Computed values

[PBEsol] Mg3PtGa3Ge2 (P-62m): bulk resistivity at room temperature = 13.5 μΩ-cm
[r2SCAN] Sc3AuZn3Si2 (P-62m): bulk resistivity at room temperature = 23.8 μΩ-cm
[r2SCAN] WNb2Al9 (Fmmm): bulk resistivity at room temperature = 51.0 μΩ-cm
[r2SCAN] CaAg2Ge2 (I4/mmm): bulk resistivity at room temperature = 11.7 μΩ-cm
[PBEsol] Ti2NiAl8 (P4/mmm), keeping the Zr2NiAl8 lattice: bulk resistivity at room temperature = 34.9 μΩ-cm
[PBEsol] ordered Zr0.5Hf0.5Ir3 (P4/mmm): bulk resistivity at room temperature = 11.0 μΩ-cm
[PBEsol] Nb4CN2 (I-4m2): bulk resistivity at room temperature = 37.4 μΩ-cm
[PBEsol] RhAl3 (C2/c): bulk resistivity at room temperature = 28.5 μΩ-cm
[PBEsol] Ta2MoGa (P4/mmm): bulk resistivity at room temperature = 27.4 μΩ-cm
[r2SCAN] RuNi3Al4 (Im-3m): bulk resistivity at room temperature = 11.5 μΩ-cm
[PBEsol] Ta2MoVC4 (Pmm2): bulk resistivity at room temperature = 73.4 μΩ-cm
[r2SCAN] TaIr (Cmcm): bulk resistivity at room temperature = 33.0 μΩ-cm